DFT results

## Ag2GaInO4 [P-3m1]
PBEsol0 results
computed band gap: 2.4 eV

## Cd5HgS2Te4 [P3m1]
LDA results
computed band gap: 0.0 eV

## Cd3InAlS6 [R3m], at the lattice parameters of Zn3InAlS6
evGW0@r2SCAN results
computed band gap: 0.9 eV

## ScPb [Cmcm]
r2SCAN+SOC results
computed band gap: 0.0 eV

## Na2PdS2 [Immm]
PBEsol+SOC results
computed band gap: 0.4 eV

## ordered Ge0.5Si0.5O2 [Cmmm], -3% biaxial (001) strain at constant perpendicular cell length
WC results
computed band gap: 4.0 eV

## SnSbAs2 [Cm]
HISS results
computed band gap: 0.0 eV

## Cs4Au2HCl [P2/m]
HISS results
computed band gap: 3.0 eV